Calculated properties

According to r²SCAN+rVV10, chalcopyrite AgInS2 (-3% (110) biaxial strain, out-of-plane dimension fixed) has a hole mass (harmonic mean over directions) of 0.347 m_e.
At the DFT-r2SCAN level, SrO in Fm-3m (on the lattice of BaO) shows a hole mass (harmonic mean over directions) of 0.969 m_e.
According to DFT (LDA), CdInAlO4 in R3m (-0.75% isotropic strain within the (0001) plane) has a hole mass (harmonic mean over directions) of 2.350 m_e, an energy relative to the unstrained cell of 1.013 meV/atom and a mean in-plane stress, positive in tension of -1.833 GPa.
At the DFT-PBEsol level, GaScO3 in R32 (same cell size and shape as GaAlO3) (remark: doubtful) shows a hole mass (harmonic mean over directions) of 2.169 m_e.
According to DFT-PBEsol, Pb2P2O7 in P21/c (+1.5% isotropic strain within the (001) plane) (remark: doubtful) has a hole mass (harmonic mean over directions) of 1.091 m_e.
At the DFT-PBE level, SrSnTi2O6 in Amm2 (remark: doubtful) shows a hole mass (harmonic mean over directions) of 1.135 m_e.
At the LAK level, SnPb4SeTe4 in R3m (remark: doubtful) shows a hole mass (harmonic mean over directions) of 0.110 m_e.
According to rSCAN, perovskite KZnF3 in Pm-3m (-2% uniaxial strain along [001]) (remark: doubtful) has a hole mass (harmonic mean over directions) of 1.114 m_e.